Calculated properties

* HfSiO4 in I41/amd, vacancy of Si, in its lowest form at each charge: HSEsol (remark: the supercell may bias an open shell's anisotropy; not checked against measurements) lowest eigenvalue of the elastic dipole tensor in charge state -1, with the Fermi level at the VBM (positive for lattice expansion) -4.2 eV, P2 (principal elastic dipole components ordered P1 ≤ P2 ≤ P3, positive = expansive), q = -1, EF = E_VBM 6.1 eV, largest eigenvalue of the defect force-dipole tensor at charge -1, with the Fermi level at the valence band edge (positive when the defect expands the lattice) 12.1 eV
* Si2N2O in Cmc21, F on O's site, in its lowest form at each charge: r2SCAN (remark: not checked against measurements) lowest eigenvalue of the elastic dipole tensor in charge state -1, with the Fermi level at the VBM (positive for lattice expansion) -9.5 eV, P2 (principal elastic dipole components ordered P1 ≤ P2 ≤ P3, positive = expansive), q = -1, EF = E_VBM -0.8 eV, largest eigenvalue of the defect force-dipole tensor at charge -1, with the Fermi level at the valence band edge (positive when the defect expands the lattice) 2.4 eV
* gallium monophosphide, complex of oxygen replacing phosphorus and silicon replacing gallium, in its lowest form at each charge: HSE06 (remark: the pair may not be bound; not checked against measurements) lowest eigenvalue of the elastic dipole tensor in charge state +2, with the Fermi level at the VBM (positive for lattice expansion) -8.0 eV, P2 (principal elastic dipole components ordered P1 ≤ P2 ≤ P3, positive = expansive), q = +2, EF = E_VBM 1.7 eV, largest eigenvalue of the defect force-dipole tensor at charge +2, with the Fermi level at the valence band edge (positive when the defect expands the lattice) 2.3 eV
* 4H-carborundum, silver replacing silicon, in its lowest form at each charge: DD-r²SCAN (remark: not checked against measurements) algebraically smallest eigenvalue of Pij, the elastic dipole tensor, in the 0 charge state (positive if the crystal expands) 12.9 eV, second-largest principal component of the elastic dipole tensor for charge state 0 (positive if the defect expands the lattice) 12.9 eV, largest eigenvalue of the defect force-dipole tensor at charge 0 (positive when the defect expands the lattice) 13.2 eV
* bixbyite In2O3 in Ia-3, F on O's site, in its lowest form at each charge: DD-r²SCAN (remark: not checked against measurements) lowest eigenvalue of the elastic dipole tensor in charge state +1, with the Fermi level at the VBM (positive for lattice expansion) 1.2 eV, P2 (principal elastic dipole components ordered P1 ≤ P2 ≤ P3, positive = expansive), q = +1, EF = E_VBM 2.2 eV, largest eigenvalue of the defect force-dipole tensor at charge +1, with the Fermi level at the valence band edge (positive when the defect expands the lattice) 3.1 eV
* aluminium nitride, complex of magnesium replacing aluminum and hydrogen in an interstitial position, in its lowest form at each charge: DD-r²SCAN (remark: not checked against measurements) lowest eigenvalue of the elastic dipole tensor in charge state +1, with the Fermi level at the VBM (positive for lattice expansion) 6.7 eV, P2 (principal elastic dipole components ordered P1 ≤ P2 ≤ P3, positive = expansive), q = +1, EF = E_VBM 10.7 eV, largest eigenvalue of the defect force-dipole tensor at charge +1, with the Fermi level at the valence band edge (positive when the defect expands the lattice) 13.0 eV
* hexagonal La2O3 in P-3m1, vacancy of La next to a vacancy of O, in its lowest form at each charge: r2SCAN (remark: not checked against measurements) lowest eigenvalue of the elastic dipole tensor in charge state -1, with the Fermi level at the VBM (positive for lattice expansion) 4.3 eV, P2 (principal elastic dipole components ordered P1 ≤ P2 ≤ P3, positive = expansive), q = -1, EF = E_VBM 5.5 eV, largest eigenvalue of the defect force-dipole tensor at charge -1, with the Fermi level at the valence band edge (positive when the defect expands the lattice) 6.6 eV
* monoclinic hafnium(IV) oxide, carbon in an interstitial position, in its lowest form at each charge: DD-r²SCAN (remark: not checked against measurements) lowest eigenvalue of the elastic dipole tensor in charge state +4, with the Fermi level at the VBM (positive for lattice expansion) -9.7 eV, P2 (principal elastic dipole components ordered P1 ≤ P2 ≤ P3, positive = expansive), q = +4, EF = E_VBM 3.7 eV, largest eigenvalue of the defect force-dipole tensor at charge +4, with the Fermi level at the valence band edge (positive when the defect expands the lattice) 23.0 eV
* zinc monoxide, beryllium in an interstitial position, in the lowest form on its migration path: HSE06 (remark: not checked against measurements) lowest eigenvalue of the elastic dipole tensor in charge state +2, with the Fermi level at the VBM (positive for lattice expansion) 11.8 eV, P2 (principal elastic dipole components ordered P1 ≤ P2 ≤ P3, positive = expansive), q = +2, EF = E_VBM 11.8 eV, largest eigenvalue of the defect force-dipole tensor at charge +2, with the Fermi level at the valence band edge (positive when the defect expands the lattice) 13.6 eV
* beta-trisilicon tetranitride, complex of aluminum replacing silicon and a nitrogen monovacancy, in its lowest form at each charge: HSE06 (remark: not checked against measurements) algebraically smallest eigenvalue of Pij, the elastic dipole tensor, in the 0 charge state (positive if the crystal expands) -4.2 eV, second-largest principal component of the elastic dipole tensor for charge state 0 (positive if the defect expands the lattice) -0.2 eV, largest eigenvalue of the defect force-dipole tensor at charge 0 (positive when the defect expands the lattice) 3.4 eV
* elemental silicon, scandium in an interstitial position, in its lowest form at each charge: r2SCAN lowest eigenvalue of the elastic dipole tensor in charge state +2, with the Fermi level at the VBM (positive for lattice expansion) 9.6 eV, P2 (principal elastic dipole components ordered P1 ≤ P2 ≤ P3, positive = expansive), q = +2, EF = E_VBM 9.9 eV, largest eigenvalue of the defect force-dipole tensor at charge +2, with the Fermi level at the valence band edge (positive when the defect expands the lattice) 9.9 eV
* C16 copper dialuminide, rhodium replacing copper: RPBE (remark: not checked against measurements) lowest eigenvalue of the elastic dipole tensor (positive for lattice expansion) 1.4 eV, median of the three elastic dipole tensor eigenvalues (positive when the crystal tends to expand) 1.4 eV, P1 (elastic dipole principal values ordered P1 ≥ P2 ≥ P3, positive for dilatation of the crystal) 1.9 eV
* L12 scandium trialuminide, tantalum replacing aluminum: PBEsol (remark: not checked against measurements) lowest eigenvalue of the elastic dipole tensor (positive for lattice expansion) 2.2 eV, median of the three elastic dipole tensor eigenvalues (positive when the crystal tends to expand) 2.2 eV, P1 (elastic dipole principal values ordered P1 ≥ P2 ≥ P3, positive for dilatation of the crystal) 6.7 eV
* aluminium, tungsten-vacancy complex, in the lowest form on its migration path: RPBE (remark: the same calculation in PBEsol missed its lab check) lowest eigenvalue of the elastic dipole tensor (positive for lattice expansion) -6.0 eV, median of the three elastic dipole tensor eigenvalues (positive when the crystal tends to expand) -5.0 eV, P1 (elastic dipole principal values ordered P1 ≥ P2 ≥ P3, positive for dilatation of the crystal) -5.0 eV
* magnesium monoxide, niobium replacing magnesium, in its lowest form at each charge: DD-r²SCAN (remark: the supercell may bias an open shell's anisotropy; not checked against measurements) lowest eigenvalue of the elastic dipole tensor in charge state +1, with the Fermi level at the VBM (positive for lattice expansion) 7.1 eV, P2 (principal elastic dipole components ordered P1 ≤ P2 ≤ P3, positive = expansive), q = +1, EF = E_VBM 7.1 eV, largest eigenvalue of the defect force-dipole tensor at charge +1, with the Fermi level at the valence band edge (positive when the defect expands the lattice) 9.6 eV
* gallium mononitride, complex of arsenic replacing nitrogen and arsenic replacing nitrogen, in its lowest form at each charge: r2SCAN (remark: not checked against measurements) lowest eigenvalue of the elastic dipole tensor in charge state +1, with the Fermi level at the VBM (positive for lattice expansion) 33.0 eV, P2 (principal elastic dipole components ordered P1 ≤ P2 ≤ P3, positive = expansive), q = +1, EF = E_VBM 45.1 eV, largest eigenvalue of the defect force-dipole tensor at charge +1, with the Fermi level at the valence band edge (positive when the defect expands the lattice) 45.6 eV
* quartz (silicon(IV) oxide) in P3_221, trigonal, complex of phosphorus replacing silicon and a native oxygen interstitial, in its lowest form at each charge: HSE06 (remark: the supercell may bias an open shell's anisotropy; not checked against measurements) algebraically smallest eigenvalue of Pij, the elastic dipole tensor, in the 0 charge state (positive if the crystal expands) -0.6 eV, second-largest principal component of the elastic dipole tensor for charge state 0 (positive if the defect expands the lattice) 0.9 eV, largest eigenvalue of the defect force-dipole tensor at charge 0 (positive when the defect expands the lattice) 2.1 eV
* α-Al2O3 in R-3c, Cl on O's site next to interstitial H, in its lowest form at each charge: r2SCAN (remark: not checked against measurements) algebraically smallest eigenvalue of Pij, the elastic dipole tensor, in the 0 charge state (positive if the crystal expands) 15.4 eV, second-largest principal component of the elastic dipole tensor for charge state 0 (positive if the defect expands the lattice) 28.7 eV, largest eigenvalue of the defect force-dipole tensor at charge 0 (positive when the defect expands the lattice) 35.9 eV
* cassiterite (tin(IV) oxide), hydrogen in an interstitial position, in the lowest form on its migration path: HSE06 (remark: not checked against measurements) lowest eigenvalue of the elastic dipole tensor in charge state +1, with the Fermi level at the VBM (positive for lattice expansion) -2.7 eV, P2 (principal elastic dipole components ordered P1 ≤ P2 ≤ P3, positive = expansive), q = +1, EF = E_VBM 2.9 eV, largest eigenvalue of the defect force-dipole tensor at charge +1, with the Fermi level at the valence band edge (positive when the defect expands the lattice) 8.0 eV
* C in Fd-3m, As on C's site next to Mg on C's site, in its lowest form at each charge: r2SCAN algebraically smallest eigenvalue of Pij, the elastic dipole tensor, in the 0 charge state (positive if the crystal expands) 24.6 eV, second-largest principal component of the elastic dipole tensor for charge state 0 (positive if the defect expands the lattice) 67.8 eV, largest eigenvalue of the defect force-dipole tensor at charge 0 (positive when the defect expands the lattice) 67.8 eV
* rhombohedral perovskite lanthanum aluminium oxide, hydrogen in an interstitial position, in its lowest form at each charge: HSE06 (remark: rough, as the host's stress is far from linear; not checked against measurements) lowest eigenvalue of the elastic dipole tensor in charge state -1, with the Fermi level at the VBM (positive for lattice expansion) -3.7 eV, P2 (principal elastic dipole components ordered P1 ≤ P2 ≤ P3, positive = expansive), q = -1, EF = E_VBM 12.9 eV, largest eigenvalue of the defect force-dipole tensor at charge -1, with the Fermi level at the valence band edge (positive when the defect expands the lattice) 15.0 eV
* fluorite calcium difluoride, complex of chlorine replacing fluorine and a fluorine monovacancy, in the lowest form on its migration path: r2SCAN (remark: not checked against measurements) lowest eigenvalue of the elastic dipole tensor in charge state +1, with the Fermi level at the VBM (positive for lattice expansion) 5.9 eV, P2 (principal elastic dipole components ordered P1 ≤ P2 ≤ P3, positive = expansive), q = +1, EF = E_VBM 6.3 eV, largest eigenvalue of the defect force-dipole tensor at charge +1, with the Fermi level at the valence band edge (positive when the defect expands the lattice) 14.1 eV
* monoclinic zirconium(IV) oxide, complex of fluorine replacing oxygen and hydrogen in an interstitial position, in its lowest form at each charge: HSE06 (remark: the pair may not be bound; not checked against measurements) lowest eigenvalue of the elastic dipole tensor in charge state +2, with the Fermi level at the VBM (positive for lattice expansion) -3.8 eV, P2 (principal elastic dipole components ordered P1 ≤ P2 ≤ P3, positive = expansive), q = +2, EF = E_VBM 4.4 eV, largest eigenvalue of the defect force-dipole tensor at charge +2, with the Fermi level at the valence band edge (positive when the defect expands the lattice) 8.9 eV
* α-titanium, substitutional beryllium: RPBE (remark: the same calculation in PBEsol missed its lab check) lowest eigenvalue of the elastic dipole tensor (positive for lattice expansion) -5.9 eV, median of the three elastic dipole tensor eigenvalues (positive when the crystal tends to expand) -5.6 eV, P1 (elastic dipole principal values ordered P1 ≥ P2 ≥ P3, positive for dilatation of the crystal) -5.6 eV